DFT results

## Pd5HgSe [P4/mmm], after r2SCAN structural relaxation
r2SCAN + Boltzmann transport with a constant mean free path results
remark: not checked against measurements
Δρ⊥/ρ0 (orbital, averaged over three axes, Bλ = 100 T·nm): 2.3 %
Δρ⊥/ρ0 (orbital, averaged over three axes, Bλ = 1000 T·nm): 48 %
three-axis-averaged longitudinal orbital magnetoresistance at Bλ = 100 T·nm: 0.66 %
three-axis-averaged longitudinal orbital magnetoresistance at Bλ = 1000 T·nm: 15 %

## KHg2-type SrAl2, r2SCAN-optimized geometry with lattice parameters a < c < b
LAK + Boltzmann transport with a constant mean free path results
remark: not checked against measurements
Δρ⊥/ρ0 (orbital, averaged over three axes, Bλ = 100 T·nm): 2.5 %
Δρ⊥/ρ0 (orbital, averaged over three axes, Bλ = 1000 T·nm): 110 %
three-axis-averaged longitudinal orbital magnetoresistance at Bλ = 100 T·nm: 0.48 %
three-axis-averaged longitudinal orbital magnetoresistance at Bλ = 1000 T·nm: 9.3 %